DFT results

[r2SCAN+rVV10] bare α-Al2O3(0001), etch step CCl4(g) → CCl3 (near the surface, with no covalent bond to it) + Cl (on 1 Al), where the CCl3 is held as a cation (CCl4 breaking its C-Cl bond), 1.37 nm² cell (remark: not checked against measurements): intrinsic activation energy (relative to the adsorbed reactant) = 0.33 eV, TS energy relative to separated reactants = -0.41 eV, overall energy barrier (largest energy rise from any state to any later state) = 0.33 eV
[r2SCAN+rVV10] (2×1) Si(100) with F on every dimer atom, one each, etch step F2(g) → F (on a further Si and a further Si) + F (on a further Si), with the surface's Si-Si parted (the first reaction of F2 near the Si-Si back bond of (*Si)SiF3; once the site has reacted with 2 F2; Ge in place of one of the site's Si neighbours), 1.18 nm² slab cell (remark: this method missed its lab check on barriers; another bond may react more easily; the saddle may be that of another motion): intrinsic activation energy (relative to the adsorbed reactant) = 0.03 eV, TS energy relative to separated reactants = -0.13 eV, overall energy barrier (largest energy rise from any state to any later state) = 0.03 eV
[HSE06-D3(BJ)//r2SCAN+rVV10] alpha-cristobalite SiO2 (101) surface, single silanol coverage 4.9 /nm², reaction O-Hf(OEt)3* + H2O → O-Hf(OH)(OEt)2* + EtOH (co-reactant's ligand exchange; following O-H* + Hf(OEt)4 → O-Hf(OEt)3* + EtOH; the grafted Hf is bonded to one O and one OH of the surface), in-plane supercell area 1.63 nm² (remark: r2SCAN+rVV10 missed its lab check on barriers): activation barrier from the adsorbed state = 0.33 eV, transition state energy with respect to the isolated reactants = -0.46 eV, energy barrier of the reverse surface reaction, from adsorbed products = 0.20 eV, max(Ej − Ei) over all states i and later states j of the reaction path, including the desorbed state = 1.20 eV
[r2SCAN+rVV10] bare W(110) facet, reaction H2 → H* + H* (dissociative adsorption), in-plane supercell area 1.13 nm² (remark: this method missed its lab check on barriers): activation barrier from the adsorbed state = 0.04 eV, transition state energy with respect to the isolated reactants = -0.53 eV, Ea,rev = 1.22 eV
[RPBE//r2SCAN+rVV10] Ge(111):Cl (1 Cl per top Ge), etch step (*Ge)3GeCl + H2O(g) → (*Ge)3Ge(OH) + HCl(g) (H2O replacing Cl), A_cell = 1.25 nm² (remark: r2SCAN+rVV10 missed its lab check on barriers): energy barrier from the adsorbed reactants to the transition state = 1.36 eV, barrier height relative to the separated reactants = 1.41 eV, backward activation energy Ea,b (adsorbed products as reference) = 1.04 eV, max(E_later − E_earlier) over all pairs of states on the reaction pathway, desorption included = 1.41 eV
[ωB97M-V//r2SCAN+rVV10] H-covered 4H-SiC(000-1), reaction H(g) + H* → H2(g) (abstraction by a radical) at a surface C atom, 0.98 nm² cell (remark: r2SCAN+rVV10 missed its lab check on barriers): activation barrier from the adsorbed state = 0.22 eV, transition state energy with respect to the isolated reactants = 0.31 eV, energy barrier of the reverse surface reaction, from adsorbed products = 0.43 eV, max(Ej − Ei) over all states i and later states j of the reaction path, including the desorbed state = 0.31 eV
[HSE06-D3(BJ)//r2SCAN+rVV10 with a ωB97M-V cluster correction] Si0.5Ge0.5(100)-(2×1):H (one H per dimer atom), etch step (*Si)SiH3 + *Ge-H → *Si + *Ge + SiH4(g) (SiH4 leaving, with a neighbour's H; once the site has reacted with 2 H2), cleaving the 2.35 Å bond of the Si initially bound to H (1.48, 1.48, 1.49 Å) and a second Si (2.35 Å), 1.22 nm² slab cell (remark: r2SCAN+rVV10 missed its lab check on barriers; one random arrangement of the alloy): activation barrier = 1.76 eV
[rev-vdW-DF2//r2SCAN+rVV10] β-Si3N4(0001) with 6.0 OH and 6.0 NH per nm², reaction O-H* + HfCp(NMe2)3 → O-Hf(NMe2)3* + CpH (HfCp(NMe2)3 = (cyclopentadienyl)tris(dimethylamido)hafnium), 1.50 nm² cell (remark: r2SCAN+rVV10 missed its lab check on barriers; an approximate top, which may be no true saddle; the slab has a lower form): Ea from the adsorbed state = 1.09 eV, TS energy relative to separated reactants = 0.51 eV
[rev-vdW-DF2//r2SCAN+rVV10] hydroxylated (-111) surface of monoclinic HfO2, bearing 2.3 terminal and 2.3 bridging OH groups per square nanometre, reaction O-Hf(C5H5)(NMe2)2* + H2O → O-Hf(C5H5)(NMe2)(OH)* + HNMe2 (co-reactant's ligand exchange; following O-H* + HfCp(NMe2)3 → O-Hf(C5H5)(NMe2)2* + HNMe2; the grafted Hf is bonded to two O of the surface), in-plane supercell area 1.31 nm² (remark: r2SCAN+rVV10 missed its lab check on barriers; a higher saddle may lie on the way; the barrier may be largely the molecule's release from another site): activation barrier from the adsorbed state = 1.99 eV, transition state energy with respect to the isolated reactants = 0.81 eV, energy barrier of the reverse surface reaction, from adsorbed products = 0.84 eV
[r2SCAN+rVV10] clean NiO(100) slab, etch step F2(g) → 2 F (each on 1 Ni) (F2 breaking its F-F bond), 1.38 nm² slab cell (remark: not checked against measurements; a spin crossing wasn't calculated; no Hubbard U; no saddle was found): activation energy from the initial state = 0.00 eV